Simulation summary

## MgHgSe2 in Pna21, (100) surface, 7.4 Å film
r²SCAN results
theoretical band gap: 1.88 eV

## ScNb₂Al in P4/mmm, #123, Mg-for-Sc substitution, 1 out of 8
r²SCAN results
density of states within about 0.4 eV of the Fermi level: 0.791 states/eV per atom